Compound; Space group; System; Method; Remark; Result; expt.
CO2; C2; -2% biaxial strain in the (001) plane; DD-r2SCANH; -; calculated smallest direct gap 12.85 eV; -
SnC5Si2; I-4; -; DFT-r2SCAN; -; enthalpy of formation 0.48 eV atom⁻¹; -
SrGaPO; P3m1; -; SCAN; -; calculated smallest direct gap 2.500 eV; -
Sr2PtO4; Cmmm; -; MACE-MPA-0 (machine-learned potential); -; enthalpy of formation -2.04 eV atom⁻¹; -
Sr2IrCd; Cm; +1.5% equibiaxial strain in (001); DFT-HSE06; without LO-TO splitting; highest optical phonon frequency at Γ 160 cm-1; -
Al2B3N5; R3m; (0001) plane strained biaxially by -2.25%, remaining dimensions unchanged; DFT-r2SCAN; -; calculated E_gap 3.06 eV; -
YAl; Pm-3m; -; DFT (LDA); -; density of states within about 0.4 eV of the Fermi energy 0.411 states/eV per atom; -
Pb2CdO2ICl; Cm; -; rVV10; -; "longitudinal sound velocity vl (polycrystalline) 2.599 km/s; speed of sound (shear waves, polycrystal) 1.336 km/s; elastic Debye temperature θD 153.3 K"; -
Ca4GeS5; I4; -; DFT-r2SCAN; -; elastic Debye temperature θD 418.4 K; -
CsRbLi2Te2; P4mm; -; r2SCAN+D4; -; "average high-frequency dielectric constant 4.188; n∞ (orientational average) 2.046; linear birefringence (e-ray index minus o-ray index) -0.081"; -
Ti2N2Se; P-3m1; same cell size and shape as Hf2N2Se; DFT-PBEsol; -; density of states within about 0.2 eV of the Fermi energy 0.251 states/eV per atom; -
BaBi2O6; P-31m; -; DFT (LDA); -; calculated E_gap 1.43 eV; optical gap = 2.6 eV (diffuse reflectance)
Ta2WN3; P-62c; -; DFT-PBEsol; -; enthalpy of formation -0.92 eV atom⁻¹; -
MoS3; Imma; -; DFT (LDA); doubtful: it includes the strain energy of another functional's geometry; enthalpy of formation -0.49 eV atom⁻¹; MoS3 (phase not stated): formation enthalpy = -61.2 kcal/mol, or -0.663 eV/atom (298 K)
MgSbO2F; P21/m; uniaxial strain ∥ [001]: +2%; BEEF-vdW; -; volume 14.5 A^3/atom; -
Cu2TeI6; R-3; -; r2SCAN+D3(BJ); -; volume 35.3 A^3/atom; -
TiPt2; Immm; -; DFT-PBEsol; -; bulk modulus B0 244 GPa; -
Sc2IrCo; Fm-3m; -; DFT-r2SCAN; -; "D_calc 8.757 g/cm^3; average distance from each atom to its closest neighbor 2.759 Å; lattice parameter along the a axis 6.372 Å; average distance from the Co site to its 8 nearest neighbors 2.759 Å"; -
In2Ga3AsP4; R3m; -; PET-OMat-S+D3(BJ) (machine-learned potential); -; enthalpy of formation -0.26 eV atom⁻¹; -
BiInO3 (bismuth indate); R3c; -; DFT-r2SCAN; without LO-TO splitting; highest optical phonon frequency at Γ 615 cm-1; -
Ti3MoCuNi; I4/mmm; +1% equibiaxial strain in (110); DFT-r2SCAN; without LO-TO splitting; highest optical phonon frequency at Γ 283 cm-1; -
ZnPb4Se2Te3; I-4m2; -; DFT-r2SCAN; -; "D_calc 5.935 g/cm^3; average distance from each atom to its closest neighbor 2.898 Å; lattice parameter along the a axis 4.681 Å; c-axis length 36.65 Å; average distance from the Pb site to its 4 nearest neighbors 3.047 Å"; -
ordered Fe3Sn0.5Si0.5; P4/mmm; -; HISS; doubtful: the run may have ended in a false, metastable or unconverged electronic or spin state; lowest zone-center optical phonon frequency (negative if imaginary) -519.0 cm-1; -
K2LiInCl6; P-3m1; -; r2SCAN+D3(BJ)-ATM; -; enthalpy of formation -1.94 eV atom⁻¹; -